DFT results

Crystal  Symmetry  System  Method  Result  experimental value
HfSnO₄  Cmmm, #65  using the SnGeO₄ cell parameters  LDA  lowest optical-branch frequency at the BZ center (negative for an imaginary mode) -169.2 cm-1  -
lanthanum lutetium oxide (LaLuO₃)  P3m1, #156  -  SevenNet-l3i5 (machine-learned potential)  V/N 14.7 Å^3/atom  -
ordered Mg₀.₅Cd₀.₅Se₀.₅Te₀.₅  Pmm2, #25  -  LDA  formation energy from the elements -0.70 eV per atom  -
orthorhombic perovskite sodium metaantimonate  -  initial space group Pna21  r²SCAN  theoretical direct band gap 2.065 eV  NaSbO3 (ilmenite, R-3): band gap = 3.6 eV
Ge4SSe2Te  Pm  +0.5% biaxial strain in the (001) plane  rev-vdW-DF2  strain-induced change in total energy 0.260 meV atom⁻¹; direction-averaged in-plane stress σip (positive for tension) 0.449 GPa  -
Zr₂PbBaO₆  P4/mmm, #123  uniaxial [110] strain of +3%  PET-OMat-S (machine-learned potential)  V/N 15.1 Å^3/atom  -
MnCdS₂  Cm, #8  -  mBJ  largest local spin magnetic moment μ_spin 4.320 μB  -
ordered Al₀.₅In₀.₅GaZnO₄  Pm, #6  uniaxial [100] strain of -1%  PBEsol  cell length a 5.546 angstrom; b 3.225 angstrom; cell parameter along the c axis 8.742 angstrom; volumetric mass density 5.856 g/cm3; mean distance to the closest neighbouring atom 1.936 angstrom; shortest bond length from O to its first coordination sphere 1.847 angstrom  -